According to HSE06 on r2SCAN+rVV10 geometries, an unsupported (001) nanosheet comprising 6 cationic layers of t-ZrO₂ (P42/nmc) (hkl in the 3.6 × 3.6 × 5.2 Å cell setting, 2 NH₃/26 Å² adsorbed on each face) (remark: not checked against measurements; the lowest empty level may be a vacuum state; it may have no barrier to the lower form; sensitive to the arrangement of H; only metastable; the k-mesh can miss a band edge) has an Eea averaged over the two sides of 0.62 eV and a calculated band gap Eg (counting any surface states) of 4.51 eV.
At the HSE06 on r2SCAN+rVV10 geometries level, a Pca2_1 HfO₂ (101) slab in vacuum (8 cation layers) (unpassivated film, in-plane lattice biaxially strained by +3%, c is the polar axis) (remark: not checked against measurements; it may have no barrier to the lower form; only metastable; the k-mesh can miss a band edge) shows an electron affinity from the bulk CBM at the positive polar surface of 0.57 eV and an electron affinity from the bulk CBM at the negative polar surface of 2.11 eV.
According to HSE06 on r2SCAN+rVV10 geometries, a Pca2_1 Hf₀.₅Zr₀.₅O₂ (011) slab in vacuum (8 cation layers) (polar direction c, Hf/Zr/Hf/Zr plane sequence, per 37 Å² cell the positive face gains 1 Cl⁻ and the negative face an equal number of H⁺) (remark: not checked against measurements; sensitive to the arrangement of H; the k-mesh can miss a band edge) has an electron affinity from the bulk CBM at the positive polar surface of 3.91 eV and an electron affinity from the bulk CBM at the negative polar surface of 1.08 eV.